hexagonal Y$_3$O (P6$_3$22) by HSE06 => DOS within ~0.2 eV of E$_F$ 0.940 states/eV per atom